DFT results

Ca₂ZrO₄(001) slab (space group Pbca); r2SCAN; adsorption energy of the undissociated H₂ molecule with the r²SCAN meta-GGA -0.15 eV
NaMg15Hf15VB64 (space group P6/mmm); r2SCAN; ρ_calc 6.72 g cm⁻³; cohesive energy per atom 6.02 eV atom⁻¹; total DOS at the Fermi energy 0.12 per eV per atom
WGaSn (space group P4/nmm); r2SCAN; V/N 18 Å³ per atom
Fe2Co (space group P4/mmm), (110) surface; r2SCAN; WF 4.9 eV
LuTa3O9 (space group Pmc21); HSE06; calculated E_gap with SO coupling 4.79 eV
LiTi₂O₂N (space group P6₃/mmc); r2SCAN; V/N 9 Å³ per atom
Zr₂MoO₇ (space group P2₁/c); r2SCAN; shear modulus μ 28 GPa; Young's modulus 72 GPa
CsAs₂S₃ (space group Pmmn); HSE06; calculated direct gap Eg^dir 2.71 eV